Calculated properties

- β-Si3N4(0001) with 6.0 OH and 6.0 NH per nm², carrying the product of O-H* + Ru(EtCp)(dmpd) → O-Ru(EtCp)* + Hdmpd, reaction Ru(EtCp)* + H2 → RuH* + EtCpH, 1.50 nm² cell: r²SCAN+rVV10 (remark: a structure isn't fully relaxed; the reference surface relaxed to a lower form; the slab has a lower form) d(Ru–H) of the new bond in the product 1.55 Å